With optB88-vdW//r2SCAN+rVV10, we obtain for the reaction O-[C6H12BO2]* + MoCl5 → O-MoCl4* + [C6H12BO2]Cl at a full inhibitor layer of pinacolborane (bound by HBpin + H* → BC6H12O2* + H2; 2.8 per nm²), less one molecule per cell, on OH-terminated amorphous SiO₂ (4.1 OH nm⁻²) (lateral cell area: 1.45 nm²) (remark: not checked against measurements; one patch of a glass that a learned potential made; the slab has a lower form) a TS energy relative to separated reactants of 0.90 eV, an E_a from the adsorbed state of 1.88 eV, a reaction energy from the separated reactants to the adsorbed products of 0.04 eV and an energy of the separated products relative to the separated reactants of 1.14 eV.

With rev-vdW-DF2//r2SCAN+rVV10, we obtain for the reaction HfCp2Cl2 → C10H9Cl2Hf* + H* (by C-H scission; HfCp2Cl2 = dichlorobis(cyclopentadienyl)hafnium) at a full inhibitor layer of bis(dimethylamino)dimethylsilane (bound by SiMe2(NMe2)2 → SiC6H17N2* + ½ H2; 1.9 per nm²) on clean ruthenium (0001) surface (lateral cell area: 1.57 nm²) (remark: not checked against measurements; an unconfirmed saddle; the inhibitors move aside, over an unknown barrier) a TS energy relative to separated reactants of 1.10 eV, an E_a from the adsorbed state of 1.67 eV and a shift of the transition-state energy by the inhibitor, inhibited less uninhibited surface, each at its best site of 2.71 eV.

Calculations on the reaction MoCl5 → MoCl4* + Cl* at a full inhibitor layer of trimethylamine (bound by NMe3 → C3H8N* + ½ H2; 3.4 per nm²), less one molecule per cell, on clean tungsten (110) surface (lateral cell area: 1.48 nm²) with r2SCAN+rVV10 (remark: not checked against measurements; an unconfirmed saddle) yield a TS energy relative to separated reactants of -4.66 eV, an E_a from the adsorbed state of 0.04 eV and a shift of the transition-state energy by the inhibitor, inhibited less uninhibited surface, each at its best site of 2.10 eV.